According to HSE06 (partly with r2SCAN force constants) + T-matrix and Boltzmann transport, magnesium at an interstitial site (Mg_i) in B4 OZn (charge +2, defect conc. 1E20 cm-3, w/o free-carrier scattering) (remark: the same calculation in r2SCAN missed its lab check on dopants that give free carriers; the defect's scattering is probably a little low; the longest shear waves are probably too slow; rough, as an atom is too loosely held to be harmonic) has a defect contribution to the mean phonon scattering rate at 0.5 THz of 43 ns⁻¹ and a defect contribution to the mean phonon scattering rate at 1 THz of 6.4 ns⁻¹.